Simulation summary

We ran r²SCAN on FeNi2Al4 (R-3m, no. 166) and found that its ħω_p is 3.14 eV, its √⟨v_F²⟩ is 4.52 ×10⁵ m/s, its λ × ρ_0 is 23.2 ×10⁻¹⁶ Ω m², its min. plasma freq. is 2.32 eV, its Drude plasma energy (maximum over directions) is 3.48 eV and its resistivity–mean free path product along the best axis is 19.2 ×10⁻¹⁶ Ω m². When La4InGe (P21/m, no. 11) is calculated with r²SCAN, the ħω_p is 1.64 eV, the √⟨v_F²⟩ is 2.28 ×10⁵ m/s, the λ × ρ_0 is 45.3 ×10⁻¹⁶ Ω m², the min. plasma freq. is 1.49 eV, the Drude plasma energy (maximum over directions) is 1.76 eV and the resistivity–mean free path product along the best axis is 38.1 ×10⁻¹⁶ Ω m². We ran r²SCAN on In2Ta2NbS6 (R32) and found that its ħω_p is 2.11 eV, its √⟨v_F²⟩ is 3.93 ×10⁵ m/s, its λ × ρ_0 is 44.1 ×10⁻¹⁶ Ω m², its min. plasma freq. is 0.48 eV, its Drude plasma energy (maximum over directions) is 2.56 eV and its resistivity–mean free path product along the best axis is 30.0 ×10⁻¹⁶ Ω m². We ran r²SCAN on Sr4RhSb (C2/c, no. 15) and found that its ħω_p is 1.71 eV, its √⟨v_F²⟩ is 3.42 ×10⁵ m/s, its λ × ρ_0 is 61.3 ×10⁻¹⁶ Ω m², its min. plasma freq. is 1.28 eV, its Drude plasma energy (maximum over directions) is 2.11 eV and its resistivity–mean free path product along the best axis is 44.3 ×10⁻¹⁶ Ω m². When WRu5Ga4 (P4/mmm, no. 123) is calculated with r²SCAN, the ħω_p is 5.48 eV, the √⟨v_F²⟩ is 4.50 ×10⁵ m/s, the λ × ρ_0 is 9.05 ×10⁻¹⁶ Ω m², the min. plasma freq. is 3.12 eV, the Drude plasma energy (maximum over directions) is 6.34 eV and the resistivity–mean free path product along the best axis is 6.78 ×10⁻¹⁶ Ω m². When AgSnGe2Se4 (Fmm2) is calculated with r²SCAN, the ħω_p is 3.06 eV, the √⟨v_F²⟩ is 5.15 ×10⁵ m/s, the λ × ρ_0 is 28.5 ×10⁻¹⁶ Ω m², the min. plasma freq. is 2.90 eV, the Drude plasma energy (maximum over directions) is 3.19 eV and the resistivity–mean free path product along the best axis is 25.6 ×10⁻¹⁶ Ω m². We ran r²SCAN on ScMgPt6 (P4/mmm) and found that its ħω_p is 5.37 eV, its √⟨v_F²⟩ is 4.47 ×10⁵ m/s, its λ × ρ_0 is 8.40 ×10⁻¹⁶ Ω m², its min. plasma freq. is 5.00 eV, its Drude plasma energy (maximum over directions) is 5.55 eV and its resistivity–mean free path product along the best axis is 7.99 ×10⁻¹⁶ Ω m². When Sr3Ni4Sb4 (I-43m) is calculated with r²SCAN, the ħω_p is 2.61 eV, the √⟨v_F²⟩ is 3.14 ×10⁵ m/s and the λ × ρ_0 is 24.6 ×10⁻¹⁶ Ω m².